Measurements on Zr (α (hcp), P63/mmc) find a mean surface energy of 1.9 J/m². DFT (PBEsol) predicts that an α-zirconium(10-10) slab (P63/mmc, #194) (5.5 Å slab) has a surface energy per unit area of 1.79 J/m^2.

DFT (PBE) gives the Si_Al defect (site 3 of 3) in InAlPSb (P1, #1) (site fraction 1/6) a calculated HOMO-LUMO energy gap ΔE_HL of 0.000 eV.

PBE+D3(BJ) gives NbSSe (R3m, #160) a unit-cell parameter a of 3.360 angstrom, a c-axis length of 18.12 angstrom, a ρ of 5.737 g/cm3, a mean distance to the closest neighbouring atom of 2.505 angstrom and an average interlayer spacing of 6.039 angstrom.

r2SCAN meta-GGA predicts that a Cs4PBr(11-20) slab (R-3m, #166) (15.6 Å slab) (remark: doubtful: it includes the strain energy of another functional's geometry) has a surface energy per unit area of 0.15 J/m^2.

r²SCAN+D3(BJ)-ATM predicts that the Vac_O[0] defect (next to 3 Al) in In2ScAlO6 (P-6m2, #187) (supercell of 40 atoms) has a calculated widest band gap in the vicinity of the Fermi level of 1.594 eV and a calculated HOMO-LUMO energy gap ΔE_HL of 0.810 eV.

r2SCAN meta-GGA predicts that the (001) surface of HfGeO4 (I41/a) (10.6 Å film) has an electron affinity χ of 3.40 eV.

PET-MAD-S 1.6 (machine-learned potential) predicts that Al substituting for In (next to 3 In and 11 Li) in Li5In4 (P-3m1) (1 in 16) has an energy of substitution of 0.55 eV.

DFT (PBE) predicts that Cs2AgTiF6 (Fm-3m) (remark: doubtful) has a density of states within about 0.4 eV of the Fermi energy of 0.421 states/eV per atom and a spin polarisation of the electronic states near the Fermi level of 90.82 %.

DFT (PBEsol) gives Hf2GeN2O3 (Cmc21, #36) an enthalpy of formation of -2.06 eV atom⁻¹.

r²SCAN+D3(BJ) gives HfZrS4 (C2/m) an atomic volume of 22.4 Å3/atom.

DFT-LDA predicts that a Ga2AlAs2Sb(11-20) slab (P3m1, #156) (10.3 Å slab) (remark: doubtful: it includes the strain energy of another functional's geometry) has a surface energy per unit area of 0.72 J/m^2.

HSE06@PBE predicts that an isolated sheet of bulk Janus 3R-MoSSe (layer count 2) has a calculated E_g^dir of 1.591 eV.

DFT (PBE) gives an isolated sheet of TiPtSeS2Te a mixing enthalpy ΔH_mix with respect to TiPtSe3Te and TiPtS3Te in the same 2D structure of -20.61 meV/atom.

DFT-LDA predicts that the Sb_Cd defect in a sheet of CdCl2 (cadmium chloride) (Sb doping level: 25%) has an electron affinity χ of 5.00 eV.

HSE06@PBE predicts that the (110) surface of Na3Li3Cl4I2 (P2/m) (10.4 Å film) has an IP of 6.45 eV.

DFT (PBEsol) gives Sc2InGaAl2N6 (C2) an enthalpy of formation of -1.05 eV atom⁻¹.